Computed values

Compound	Case	Functional	Remark	Result
reaction Ru(EtCp)(dmpd)* + O* → Ru(dmpd)* + cyclo[C(CH2CH3)(O)CHCHCHCH]* on Ru(10-15)	dmpd: 2,4-dimethylpentadienyl	harmonic transition-state theory on r²SCAN+rVV10//rev-vdW-DF2	the same calculation in rev-vdW-DF2 missed its lab check on barriers; the saddle is only one stage's, and another may be higher; a lower path, on which other bonds change too, may exist; the barrier may be far too high, as the path may not begin at the reactant's lowest pose; DFT didn't follow the whole path	log10 of the site-normalized forward rate constant in s⁻¹ at unit coverages, 200 °C -18.5; log10 of the site-normalized forward rate constant in s⁻¹ at unit coverages, 300 °C -13.0; log10 of the site-normalized forward rate constant in s⁻¹ at unit coverages, 400 °C -9.2; log₁₀(k_−1/s⁻¹), reverse step, per site with θ = 1 for each reacting adsorbate, T = 300 °C -16.1
the reaction CH2CH* → CH2C* + H* on N-terminated ε-TaN(10-11)	-	harmonic transition-state theory on r²SCAN+rVV10//rev-vdW-DF2	the same calculation in rev-vdW-DF2 missed its lab check on barriers	decadic logarithm of the forward rate coefficient in s⁻¹ at 200 °C 2.8; decadic logarithm of the forward rate coefficient in s⁻¹ at 300 °C 4.7; decadic logarithm of the forward rate coefficient in s⁻¹ at 400 °C 6.1; log₁₀(k_−1/s⁻¹), reverse step, per site with θ = 1 for each reacting adsorbate, T = 300 °C 1.5
Ir(CH2CHCH2)3* dissociation into Ir(CH2CHCH2)2* and CH2CHCH2* on Ir(211)	-	harmonic transition-state theory on RPBE//rev-vdW-DF2	-	decadic logarithm of the forward rate coefficient in s⁻¹ at 200 °C 11.5; decadic logarithm of the forward rate coefficient in s⁻¹ at 300 °C 11.8; decadic logarithm of the forward rate coefficient in s⁻¹ at 400 °C 12.0; log₁₀(k_−1/s⁻¹), reverse step, per site with θ = 1 for each reacting adsorbate, T = 300 °C -4.5; common logarithm of the reaction probability per molecule striking the surface from the gas at 300 °C 0.0
reaction Rh(cod)* → Rh(cyclo[CH2CH2CHCHCH2CHCHCH])* + H* on Rh(211)	cod: 1,5-cyclooctadiene	harmonic transition-state theory on r²SCAN+rVV10//rev-vdW-DF2	the same calculation in rev-vdW-DF2 missed its lab check on barriers; the slab's lower magnetic state isn't used	decadic logarithm of the forward rate coefficient in s⁻¹ at 200 °C 8.5; decadic logarithm of the forward rate coefficient in s⁻¹ at 300 °C 9.1; decadic logarithm of the forward rate coefficient in s⁻¹ at 400 °C 9.6; log₁₀(k_−1/s⁻¹), reverse step, per site with θ = 1 for each reacting adsorbate, T = 300 °C 5.5